DFT results

Calculations on Tb3Ga2 in I4/mcm with r²SCAN (remark: 4f levels left out) yield a theoretical Eg of 0.00 eV. With r2SCAN+rVV10, we obtain for Ba2HgAs2 in Cmc21 a V/N of 32.2 A^3/atom.